Simulation summary

α-cristobalite SiO2 (101) with silanol number α_OH = 4.9 nm⁻² (single silanols), N atom (bonded to 2 C and Ga; accepting an H bond from O; one of 2 alike) of intact adsorbed Ga(NMe2)3, surface coverage 0.61 nm⁻²
functional: r²SCAN ΔSCF on r²SCAN+rVV10 geometries
remark: its lab check passed, but had no case like this; at best metastable, as a reacted form is lower
core-level N 1s binding energy (from the vacuum level of the adsorbate-free surface, calibrated to one measured line): 404.04 eV

β-Si3N4(0001) with 6.0 NH2 and 6.0 NH per nm², surface N atom (bonded to 2 Si, and to Hf of the adsorbate; 1.5 Å below the adsorbate-free surface's top heavy atom) beside the adsorbed product of the step Hf-N-H* + AlMe3 → Hf-N-AlMe2* + CH4 (earlier: HfCl4 binds at N-H and loses Cl as HCl, then NH3 replaces the grafted group's Cl with NH2, releasing HCl (three times)), coverage 0.67 per nm²
functional: PBEsol ΔSCF on r²SCAN+rVV10 geometries
remark: its lab check passed, but had no case like this; the product may have lower forms
core-level N 1s binding energy (from the vacuum level of the adsorbate-free surface, calibrated to one measured line): 399.60 eV
core-level N 1s binding-energy shift (relative to the substrate's own line): -0.95 eV